crystal  symmetry  theory  remark  mixing energy relative to Pt3S2Se4 and Pt3Te2Se4 in the Cm structure [meV/atom]
Pt3TeSSe4  Cm  HSE06+D3(BJ)  doubtful: it includes the strain energy of another functional's geometry  13.19